We ran transition-state theory on ωB97M-V//r2SCAN+rVV10 on bis(acetylacetonato)dicarbonylruthenium adsorbed on a full inhibitor layer of (dimethylamino)trimethylsilane (bound by SiMe3(NMe2) + H* → SiC3H9* + C2H7N; 2.8 per nm²), less one molecule per cell, on amorphous SiO₂ surface bearing 4.1 OH groups per nm² (1.45 nm² periodic slab model) (remark: not checked against measurements; crowded by its periodic images; one patch of a glass that a learned potential made; the slab has a lower form; with estimated vibrations) and found that its Arrhenius Ea for molecular desorption at 250 °C is 0.73 eV, its log10[k_des,mol (s⁻¹)] at 150 °C is 10.0, its log10[k_des,mol (s⁻¹)] at 250 °C is 11.7 and its log10[k_des,mol (s⁻¹)] at 350 °C is 12.8.